First-principles data

triclinic CaY2VO6 (P1, No. 1) / r2SCAN+U / V/N: 13.0 Å^3/atom